Task: estimate the r2SCAN result for Hf$_{0.5}$Zr$_{0.5}$O$_{2}$:(Sc,Ta) in the polar Pca2₁ phase, on 12.5% and 12.5% of cation sites respectively (zero stress, single Hf$_{12}$Zr$_{12}$Sc$_{4}$Ta$_{4}$O$_{64}$ SQS, homogeneous polarization switching via the tetragonal phase) (remark: the same calculation in r2SCAN+rVV10 missed its lab check; real films switch at far lower fields).
Answer: ideal coercive field from the steepest point of the switching energy profile, forward 15.6 MV/cm and intrinsic coercive field from the maximum slope of the switching path, backward 22.1 MV/cm

Task: estimate the PBEsol result for Hf$_{0.5}$Zr$_{0.5}$O$_{2}$ (polar orthorhombic Pca2₁) doped with Sc on 6.25% of the cation sublattice and charge-balanced by vacancies on 1.56% of O sites ((001) layer under equibiaxial strain of -3%, one Hf$_{15}$Zr$_{15}$Sc$_{2}$O$_{63}$ special quasi-random cell, domain-wall-free polarization reversal through the tetragonal phase) (remark: the same calculation in r2SCAN+rVV10 missed its lab check; real films switch at far lower fields).
Answer: ideal coercive field from the steepest point of the switching energy profile, forward 10.9 MV/cm and intrinsic coercive field from the maximum slope of the switching path, backward 10.6 MV/cm

Q: What does LDA give for HfO$_{2}$:(La,Mo) in the polar Pca2₁ phase, on 6.25% and 3.12% of cation sites respectively (zero stress, single Hf$_{29}$La$_{2}$MoO$_{64}$ SQS, homogeneous polarization switching via the tetragonal phase) (remark: the same calculation in r2SCAN+rVV10 missed its lab check; real films switch at far lower fields)?
A: The ideal coercive field from the steepest point of the switching energy profile, forward is 12.1 MV/cm and the intrinsic coercive field from the maximum slope of the switching path, backward is 14.0 MV/cm.

Q: What does LDA give for Gd,Sc-codoped polar orthorhombic (Pca2_1) ZrO$_{2}$ with Gd on 3.12% and Sc on 3.12% of the cation sites and compensating vacancies on 1.56% of the O sites (fully relaxed at zero stress, one Zr$_{30}$GdScO$_{63}$ special quasirandom structure, uniform switching path that exchanges the polar and spacer layers) (remark: the same calculation in r2SCAN+rVV10 missed its lab check; real films switch at far lower fields)?
A: The ideal coercive field from the steepest point of the switching energy profile, forward is 9.8 MV/cm and the intrinsic coercive field from the maximum slope of the switching path, backward is 8.2 MV/cm.

Task: estimate the r2SCAN result for ZrO$_{2}$ (polar orthorhombic Pca2₁) doped with Mg on 3.12% of the cation sublattice and charge-balanced by vacancies on 1.56% of O sites ((001) film, -3% biaxial strain, Zr$_{31}$MgO$_{63}$ SQS cell, homogeneous polarization switching via Pbcm with O crossing the cation planes) (remark: the same calculation in r2SCAN+rVV10 missed its lab check; real films switch at far lower fields).
Answer: ideal coercive field from the steepest point of the switching energy profile, forward 15.3 MV/cm and intrinsic coercive field from the maximum slope of the switching path, backward 16.1 MV/cm

Q: What does r2SCAN give for polar orthorhombic ZrO$_{2}$ (space group Pca2₁) ((111) film, biaxial strain ε = +1%, uniform switching, oxygen passing through the cation planes via the Pbcm structure) (remark: the same calculation in r2SCAN+rVV10 missed its lab check; real films switch at far lower fields)?
A: The ideal coercive field from the steepest point of the switching energy profile, forward is 15.0 MV/cm and the intrinsic coercive field from the maximum slope of the switching path, backward is 15.0 MV/cm.

Q: What does PBEsol give for Y,Ti-codoped polar orthorhombic (Pca2_1) Hf$_{0.5}$Zr$_{0.5}$O$_{2}$ with Y on 12.5% and Ti on 6.25% of the cation sites and compensating vacancies on 3.12% of the O sites (stress-free, one Hf$_{13}$Zr$_{13}$Y$_{4}$Ti$_{2}$O$_{62}$ SQS, homogeneous ferroelectric reversal, oxygen shifting across the cation planes via the Pbcm phase) (remark: the same calculation in r2SCAN+rVV10 missed its lab check; real films switch at far lower fields)?
A: The ideal coercive field from the steepest point of the switching energy profile, forward is 15.7 MV/cm and the intrinsic coercive field from the maximum slope of the switching path, backward is 21.8 MV/cm.

Q: What does r2SCAN+rVV10 give for polar orthorhombic HfO$_{2}$ (space group Pca2₁) ((011) orientation, -1% biaxial strain, uniform P reversal, polar ↔ spacer layer exchange) (remark: this method missed its lab check; real films switch at far lower fields)?
A: The ideal coercive field from the steepest point of the switching energy profile, forward is 19.4 MV/cm and the intrinsic coercive field from the maximum slope of the switching path, backward is 19.5 MV/cm.